Calculated properties

the reaction Ir(C2H4)2(Cp)* → Ir(cyclo[CCHCHCHCH])(C2H4)2* + H* on Ir(211) precovered with 7.7 CO per nm² (1.82 nm² surface supercell) was studied in RPBE//rev-vdW-DF2 (remark: the barrier may be far too high, as the top wasn't joined to the reactant; any barrier to entering the layer is left out; no saddle, as the path falls straight to the products), where its apparent activation energy along the proposed path, relative to the reactant in the gas phase equals 3.69 eV.